DFT results

HfO2:Ni (Pca2₁, 9.38% cation-site substitution, 4.69% of O sites vacant for charge balance), stress-free, one quasi-random Hf29Ni3O61 cell
functional: r²SCAN+rVV10
average dynamical charge of Ni, Born (transverse): 2.14 e
average dynamical charge of Hf, Born (transverse): 5.15 e
average dynamical charge of O, Born (transverse): -2.55 e